Calculated properties

1. intermediate in the aqueous cleavage of the Si-Cl bond of Si(OH)3-Cl by F⁻, 3 further explicit waters, etchant at 1 mol/L, associative path; at this point: adduct: B3LYP-D4/C-PCM Si–Cl(leaving group) distance 2.440 Å, Si–F distance to the incoming group 1.710 Å, bond angle between the newly attached and departing groups 176 °